Calculated properties

Sr<sub>2</sub>Pd<sub>3</sub>Ge [No. 166] was studied in r²SCAN, where its nearest-neighbour Pd–Ge distance equals 2.70 Å and its nearest-neighbour Sr–Pd distance equals 3.11 Å.
Pd<sub>6</sub>CuSb [No. 12] was studied in r²SCAN, where its nearest-neighbour Pd–Cu distance equals 2.66 Å, its nearest-neighbour spacing d(Pd–Pd) equals 2.67 Å and its nearest-neighbour Pd–Sb distance equals 2.71 Å.
Within r²SCAN, Ag3SeS [P-1] is found to have a nearest-neighbour Ag–S distance of 2.39 Å and a nearest-neighbour Ag–Se distance of 2.49 Å.
Within r²SCAN, MoCrB<sub>2</sub> [No. 109] is found to have a nearest-neighbour spacing d(B–B) of 1.82 Å, a nearest-neighbour Cr–B distance of 2.22 Å and a nearest-neighbour Mo–B distance of 2.27 Å.
Nb4FeGe [P4/mcc] was studied in r²SCAN, where its nearest-neighbour spacing d(Fe–Fe) equals 2.52 Å, its nearest-neighbour spacing d(Ge–Ge) equals 2.52 Å and its nearest-neighbour Nb–Fe distance equals 2.61 Å.
CsLiAs [No. 12] was studied in r2SCAN+rVV10, where its nearest-neighbour Li–As distance equals 2.56 Å and its nearest-neighbour Cs–Li distance equals 3.22 Å.
Within r²SCAN, YCdInS<sub>4</sub> [No. 74] is found to have a nearest-neighbour Cd–S distance of 2.53 Å, a nearest-neighbour In–S distance of 2.65 Å and a nearest-neighbour Y–S distance of 2.71 Å.
Fr<sub>2</sub>PoS<sub>2</sub> [No. 36] was studied in r2SCAN+rVV10, where its nearest-neighbour Po–S distance equals 2.55 Å and its nearest-neighbour Fr–S distance equals 3.53 Å.
Within r²SCAN, CaMg<sub>14</sub>Sn [No. 38] is found to have a nearest-neighbour spacing d(Mg–Mg) of 3.11 Å, a nearest-neighbour Mg–Sn distance of 3.15 Å and a nearest-neighbour Ca–Sn distance of 3.18 Å.
Ba4PdIn [P21/m] was studied in r²SCAN, where its nearest-neighbour Ba–Pd distance equals 3.16 Å and its nearest-neighbour Ba–In distance equals 3.41 Å.
FrNiNbO<sub>2</sub>F<sub>4</sub> [No. 5] was studied in r2SCAN+U, where its nearest-neighbour Nb–O distance equals 1.78 Å, its nearest-neighbour Ni–F distance equals 1.99 Å, its nearest-neighbour Ni–O distance equals 1.99 Å, its nearest-neighbour Nb–F distance equals 2.00 Å and its nearest-neighbour Fr–F distance equals 3.14 Å.
Ba2PtZn3Ga4 [P-4m2] was studied in r²SCAN, where its nearest-neighbour Pt–Ga distance equals 2.56 Å, its nearest-neighbour Zn–Ga distance equals 2.56 Å and its nearest-neighbour Ba–Zn distance equals 3.46 Å.